Computed values

With r²SCAN, we obtain for In substituting for Zn in UNi4Zn (F-43m) (1 in 4) a substitution energy E_sub of 0.30 eV.
With GGA-PBEsol, we obtain for Nb_Ti in A15 PtTi3 (substituted fraction x = 1/24) a substitution energy E_sub of 0.14 eV.
With r²SCAN+rVV10+SOC, we obtain for Au_Pt (site 2 of 5) in tetragonal Sn3GaPt12 (P4/mmm, No. 123) (substituted fraction x = 1/24) (remark: doubtful: it includes the strain energy of another functional's geometry) a substitution energy E_sub of 0.70 eV.
Calculations on Hg substituting for Ag in Sr4PtAg (P4/mmm) (1 in 4) with GGA-PBEsol yield a substitution energy E_sub of -0.53 eV.
Calculations on Sn_Nb (next to 12 Co and 4 Nb) in trigonal Co8Nb3Ti (P3m1, No. 156) (substituted fraction x = 1/9) with GGA-PBEsol yield a substitution energy E_sub of 0.20 eV.
With r²SCAN, we obtain for As_Bi in triclinic Sr2HgPBi (P-1, No. 2) (substituted fraction x = 1/6) a substitution energy E_sub of -0.23 eV.
With r²SCAN, we obtain for Sn_V in orthorhombic VCaNaO4 (Cmcm, No. 63) (substituted fraction x = 1/4) a substitution energy E_sub of 7.18 eV.
Calculations on Sb_S in tetragonal La2BaS4 (I-42d, No. 122) (substituted fraction x = 1/16) with SevenNet-0+D3(BJ) (machine-learned potential) yield a substitution energy E_sub of 3.56 eV.
Calculations on Cl_F (2-fold site) in a sheet of PtOF2 (substituted fraction x = 1/16) with r²SCAN+D3(BJ)-ATM (remark: doubtful: the cell isn't fully relaxed) yield a substitution energy E_sub of 1.30 eV.
With optB88-vdW, we obtain for W substituting for Ti (site 3 of 4) in Ti5Nb3CN7 (Cm) (1 in 10) (remark: doubtful: it includes the strain energy of another functional's geometry) a substitution energy E_sub of 3.30 eV.
Calculations on Se_S in rhombohedral Y8CTe3S3 (R-3m, No. 166) (substituted fraction x = 1/6) with DFT-LDA (remark: doubtful: it includes the strain energy of another functional's geometry) yield a substitution energy E_sub of 0.86 eV.
With GGA-PBEsol, we obtain for Sb_Ga (site 1 of 2) in monoclinic Ga2S3 (Cc, No. 9) (substituted fraction x = 1/24) a substitution energy E_sub of 2.01 eV.